{"formula": "plasma-free ALD of Rh metal on Rh(111) with the Rh(I) precursor CpRh(CO)2 and NH3", "case": "doses: 10 Pa for 2 s then 100 Pa for 10 s, with 5 s purges", "xc": "a mean-field microkinetic model on RPBE//rev-vdW-DF2 (worse than guessing on published processes)", "remark": "this model missed its lab check; the model has no sink for the precursor's carbon, so any that stays limits growth; no growth of Rh, with solid C favoured; that may be false, as this functional puts deposition too far uphill", "net Rh deposition per ALD cycle at 100 °C [atoms/nm²]": 0.00, "net Rh deposition per ALD cycle at 200 °C [atoms/nm²]": 0.00, "net Rh deposition per ALD cycle at 400 °C [atoms/nm²]": 0.00}